First-principles data

We ran HSE06 on neutral oxygen in an interstitial position (O_i) in TiAgF6 (space group P-1, #2) (32-atom simulation cell, with respect to the elemental phases) (remark: doubtful: it includes the strain energy of another functional's geometry) and found that its formation energy is 2.59 eV.
We ran SevenNet-0 (machine-learned potential) on Zn2HfO4 (space group Pbam, #55) and found that its volume is 12.1 Å³/atom.